DFT results

According to r2SCAN, TaNb₂Zn (space group P4/mmm) has an abs. cross section per particle volume (small sphere in water, 400–700 nm) of 12 μm²/μm³ and an abs. cross section per particle volume (small sphere in water, 700–1350 nm) of 3.6 μm²/μm³.